Formula	System	Theory	Remark	Result
tetragonal BaO3Ti	palladium dopant on a barium site (PdBa)	r2SCAN with HSE06 band edges	the perfect host is probably unstable at 0 K; less sure for a partly filled d or f shell; a charge may not be stable; the host's gap is unsure	transition level ε(0/-) measured from the VBM 2.69 eV; transition level ε(0/-) measured down from the CBM 0.62 eV; transition level ε(-/2-) measured from the VBM 2.83 eV; transition level ε(-/2-) measured down from the CBM 0.48 eV
the reactant complex of the gas-phase oxidative addition PtCl2(CO)2 + HF → PtHCl2F(CO)2	singlet	ωB97X-D3(BJ)	-	entropy with respect to the infinitely separated reactants (298 K, 1 bar) -113.1 J/(mol K); Hirshfeld charge of the first reactant fragment 0.09 e
zinc blende boron monoarsenide	copper atom occupying a boron lattice site, lowest-energy configuration for each charge state	HSE06	the spin is unsure; not checked against measurements	hydrostatic strain-induced shift in formation energy for charge state q = 0 at ΔV/V = -1.5% 158 meV; hydrostatic strain-induced shift in formation energy for charge state q = 0 at ΔV/V = +1.5% -155 meV; ΔEf at -2% biaxial strain in the (001) plane, lowest-energy defect orientation, q = 0 126 meV; ΔEf at +2% biaxial strain in the (001) plane, lowest-energy defect orientation, q = 0 -405 meV; E_form(ε = -1%) − E_form(ε = 0), uniaxial σ ∥ [110], q = 0, lowest-energy orientation 45 meV; E_form(ε = +1%) − E_form(ε = 0), uniaxial σ ∥ [110], q = 0, lowest-energy orientation -145 meV
ZrF4 (amorphous)	reaction Zr* + 4 F* + 4 Hacac(g) → Zr vacancy + Zr(acac)4(g) + 4 HF(g) at a top Zr atom (originally bonded to 6 F), in-plane supercell area: 1.39 nm2	RPBE//r2SCAN+rVV10	r2SCAN+rVV10 missed its lab check on which materials etch; one site of one small amorphous model	overall reaction energy, normalised to the number of atoms removed 3.31 eV